Simulation summary

Formula & Symmetry & System & Theory & Surface energy [J/m2] \\
\hline
ScSbTe3 & Pnma & (001) surface & r2SCAN+rVV10 & 0.18 \\